compound, symmetry, functional, remark, result
CaB2SiS6, P1, r2SCAN+D4, doubtful, orientationally averaged effective hole mass (harmonic average) 1.081 m_e
RbPSe₃, #71, LDA, doubtful, orientationally averaged effective hole mass (harmonic average) 0.628 m_e
CsRb₂InBr₃Cl, #6, LDA, -, orientationally averaged effective hole mass (harmonic average) 1.540 m_e; ΔE_mix vs. P2/m CsRb₂InBr₄ and P2/m CsRb₂InCl₄ 6.808 meV atom⁻¹
Cs₂MgSnTe₄, #121, PBEsol, -, orientationally averaged effective hole mass (harmonic average) 0.485 m_e; GH 9.02 GPa; Young's modulus (Voigt–Reuss–Hill average) 22.94 GPa; C11 29.23 GPa; C12 9.54 GPa
TiSi₃C₄, #156, GLLB-SC, -, orientationally averaged effective hole mass (harmonic average) 0.819 m_e
Hg₃PbS₃Te, #31, r2SCAN, -, orientationally averaged effective hole mass (harmonic average) 0.600 m_e
Au₂InAlS₂Se₂, #1, r2SCAN+SOC, doubtful, orientationally averaged effective hole mass (harmonic average) 1.579 m_e
Ga₅P₄As, #160, r2SCAN, -, orientationally averaged effective hole mass (harmonic average) 0.227 m_e
Au2SnSSe2, Cmc21, PBEsol, doubtful, orientationally averaged effective hole mass (harmonic average) 1.034 m_e
BaK₂HfSe₃S, #1, r2SCAN, doubtful, orientationally averaged effective hole mass (harmonic average) 2.238 m_e
CaAg2Te2, P-3m1, LDA, -, orientationally averaged effective hole mass (harmonic average) 0.204 m_e; GH 15.66 GPa; Young's modulus (Voigt–Reuss–Hill average) 43.04 GPa; C11 85.58 GPa; C12 46.77 GPa
ZrAuGa, F-43m, SCAN+rVV10, -, orientationally averaged effective hole mass (harmonic average) 0.818 m_e
Cu2TeCl6, R-3, r2SCAN+D4, doubtful, orientationally averaged effective hole mass (harmonic average) 3.793 m_e
Rb₄ZnAs₂, #166, PBEsol, -, orientationally averaged effective hole mass (harmonic average) 1.725 m_e; GH 6.85 GPa; Young's modulus (Voigt–Reuss–Hill average) 17.79 GPa; C11 25.95 GPa; C12 9.37 GPa
NaLi3Sr2O4, Cm, mTASK, doubtful, orientationally averaged effective hole mass (harmonic average) 2.284 m_e
Be5MgS4Te2, P3m1, PBEsol, -, orientationally averaged effective hole mass (harmonic average) 0.354 m_e